Computed values

r²SCAN gives AlIn$_3$As$_2$SbP (Cm) an enthalpy of formation of -0.36 eV atom⁻¹. HSE predicts that Mg3GeSe4 (I-42m) (on the lattice of Mg3SnSe4) has a calculated band-gap energy of 1.94 eV. GGA-PBEsol predicts that Rb2ThAu2S4 (C2/m) has a modulus of rigidity (Hill average) of 13.58 GPa, a Young's modulus (Voigt–Reuss–Hill average) of 36.09 GPa, a Hill-averaged Poisson ratio of 0.329, an aggregate compressional wave velocity V$_P$ of 2.808 km s⁻¹, a polycrystalline shear wave velocity of 1.417 km s⁻¹ and a θ$_D$ from elastic constants of 161.2 K. HSE predicts that Zn$_2$CuRu (Fm-3m) has a calculated band-gap energy of 0.00 eV. r²SCAN gives AuYCa$_2$O$_6$ (Fm-3m) an average volume per atom of 13.7 Å3/atom. BEEF-vdW gives Pt$_3$Ag$_2$La (Cmmm) (on the lattice of LaRh2Pt3) a DOS within ~0.2 eV of E$_F$ of 0.424 states/eV per atom. SG4 predicts that CuIr$_4$Ta$_3$ (Pmmm) has a DOS within ~0.2 eV of E$_F$ of 0.790 states/eV per atom. SCAN gives InTiSc$_2$N (P4/mmm) a DOS within ~0.4 eV of E$_F$ of 0.694 states/eV per atom. HISS gives Sn$_3$Co$_2$ (P-3m1) a softest optical mode frequency at q = 0 (negative if unstable) of 112.8 cm⁻¹. GGA-PBEsol predicts that Pt$_4$CrV (Pmmm) has a calculated band-gap energy of 0.00 eV. GGA-PBEsol gives BaGa$_2$O$_4$ (barium gallate) (I4$_1$/a) an effective mass of electrons of 0.31 m0. PET-OMat-S (machine-learned potential) predicts that Pd$_2$V$_2$C (R-3m) has a softest optical mode frequency at q = 0 (negative if unstable) of 69.87 cm⁻¹.